Simulation summary

compound, system, functional, remark, NQCC C_Q for ¹⁷O [MHz]
amorphous InGaZnO4 of low density (5.24 g/cm³), "O atom (bonded to 2 In, 1 Ga and 1 Zn; 2.67 Å from the defect) at an O vacancy holding one H (charge -1; as H on metal; the missing O was bonded to 1 In, 1 Ga and 1 Zn; nearest metals Ga at 1.8 Å, Zn at 2.1 Å, In at 2.3 Å, Zn at 2.9 Å and Zn at 3.2 Å)", HSE06 on r²SCAN geometries, "such values missed their lab check; a learned potential made the glass; it may ionize in a larger cell; metals trap two of the electrons, and in HSE06 such forms are almost never as stable as charge +1", 4.21